First-principles data

ScSbO4 (P21/c) by r2SCAN+D3(BJ) → hole effective mass (harmonic mean over directions) 1.831 m_0
ZnAu2Sc3 (P4/mmm) by DFT-PBEsol → lowest optical-branch frequency at the BZ center (negative for an imaginary mode) 55.83 cm-1
AgCuLa4Mg6 (Fmm2) by SevenNet-l3i5 (machine-learned potential) (remark: doubtful: it relaxed to a cell whose proportions differ from the given one's by over 8%; without LO-TO splitting) → highest optical phonon frequency at Γ 220 cm-1
CdAgLaSb2 (P3m1) by SCAN+rVV10 (remark: doubtful: the gap is so narrow that the bands may be inverted) → hole effective mass (harmonic mean over directions) 0.139 m_0
SnBaS3 (C2/m) by DFT-r2SCAN → lowest optical-branch frequency at the BZ center (negative for an imaginary mode) 44.73 cm-1
Au2Si (Fm-3m) by sX-LDA → electronic density of states near the Fermi level (within about 0.2 eV) 0.316 states/eV per atom, mean Fermi velocity ⟨vF⟩ 13.27 10⁵ m/s
CdMg5O6 (P-6m2) by PBE0-1/3 → onset of the high-absorption region (α ≥ 10/μm) 6.079 eV, optical reflectivity at a wavelength of 589 nm 5.781 %, 589 nm refractive index 1.633, k at 589 nm 0.000, 193 nm refractive index 1.794, k at 193 nm 0.205
WCo2Si2 (Fmmm) by DFT-r2SCAN → electronic density of states near the Fermi level (within about 0.4 eV) 0.648 states/eV per atom
BeCd4Se2Te3 (Imm2) by DFT-HSE06 → atomic volume 30 A^3/atom
LuZr3 (Pmm2) by MACE-MPA-0 (machine-learned potential) (remark: without LO-TO splitting) → highest optical phonon frequency at Γ 119 cm-1
In4SbPBi2 (I-4), biaxially strained by +2% in the (001) plane by DFT-PBEsol → lowest optical-branch frequency at the BZ center (negative for an imaginary mode) 30.00 cm-1
InCu2Au (I-4m2) by PET-OMat-S (machine-learned potential) → lowest optical-branch frequency at the BZ center (negative for an imaginary mode) 90.83 cm-1
Ti3TaSb2P2 (P3m1) by PET-OMat-S (machine-learned potential) → lowest optical-branch frequency at the BZ center (negative for an imaginary mode) 86.47 cm-1
RuFeSc2 (P4/mmm) by DFT-HSE06 (remark: doubtful) → atomic volume 17 A^3/atom
MgCaLi2BrCl5 (P1) by DFT-PBEsol → shear modulus (VRH average) 15.32 GPa, polycrystalline Young's modulus (Hill) 39.59 GPa, maximum zone-centre vibrational frequency of the computational cell 313.3 cm-1, mixing energy relative to Li2CaMgCl6 and Li2CaMgBr6 in the R3 structure 0.904 meV/atom, Poisson's ratio (Voigt–Reuss–Hill average) 0.292, longitudinal sound speed in the polycrystalline material 4.518 km/s
Ba2SH2 (P-3m1) by SevenNet-0 (machine-learned potential) → elastic modulus C44 15.66 GPa, Poisson's ratio (Voigt–Reuss–Hill average) 0.292, longitudinal sound speed in the polycrystalline material 3.466 km/s, polycrystalline transverse sound velocity 1.878 km/s, elastic Debye temperature θD 209.5 K